6-atom tin cluster on the (111) surface of rhodium, most stable isomer not lying flat on the surface; DFT-PBEsol; shortest Sn-Sn distance in the cluster 3.03 Å; shortest adsorbate–Rh(surface) distance 2.55 Å; net atomic charge summed over the cluster, Bader method 2.07 e; Hirshfeld-partitioned net spin moment on the supported cluster 0.0 Bohr magnetons; adhesion energy of the cluster to the support, without cluster relaxation energy (positive = attractive) 15.29 eV
3-atom Sn cluster on a single sheet of h-BN, most stable isomer not lying flat on the surface; r2SCAN+rVV10; shortest Sn-Sn distance in the cluster 2.83 Å; shortest adsorbate–B(surface) distance 3.58 Å; net atomic charge summed over the cluster, Bader method 0.05 e; Hirshfeld-partitioned net spin moment on the supported cluster 1.9 Bohr magnetons; adhesion energy of the cluster to the support, without cluster relaxation energy (positive = attractive) 0.37 eV
a 4-atom Sn cluster on TiN(111), with a full layer of O in the places of the next N, lowest heaped or upright form; r2SCAN+rVV10 (remark: an idealized termination); shortest Sn-Sn distance in the cluster 2.83 Å; shortest adsorbate–O(surface) distance 2.18 Å; net atomic charge summed over the cluster, Bader method 1.60 e; Hirshfeld-partitioned net spin moment on the supported cluster 0.0 Bohr magnetons; adhesion energy of the cluster to the support, without cluster relaxation energy (positive = attractive) 3.13 eV